IrLiNbTl (F-43m, cubic) by r²SCAN -> atomic volume 16.2 Å3/atom
Al2Cu3PdZr2 (P3m1, trigonal) by HISS -> atomic volume 15.8 Å3/atom
CoCu3Mg2 (R-3m, rhombohedral) by HISS -> atomic volume 13.9 Å3/atom
AlB4Sc (Pmmm, orthorhombic) by DFT-LDA -> atomic volume 8.8 Å3/atom
ordered InP0.4As0.6 (Cm, monoclinic), under 3 GPa pressure by r²SCAN0 -> atomic volume 25.8 Å3/atom
Cu2LiS2Se2V (P2, monoclinic) by DFT-LDA -> atomic volume 20.6 Å3/atom
PbGe3Se2Te2 (Cm) by PET-OMat-S (machine-learned potential) -> atomic volume 28.1 Å3/atom
BiGaIn5P5 (Pmm2, orthorhombic) by r²SCAN -> atomic volume 26.6 Å3/atom
Mg2Pb3 (R-3m) by r²SCAN-L -> atomic volume 27.6 Å3/atom
ordered In0.5Al0.5Sb (P-4m2, tetragonal) by GGA-PBEsol -> atomic volume 31.6 Å3/atom
CsS2Y (P6_3/mmc, hexagonal) by r²SCAN -> atomic volume 29.1 Å3/atom
In3Ti5 (Cmmm, orthorhombic) by HSE12s -> atomic volume 18.5 Å3/atom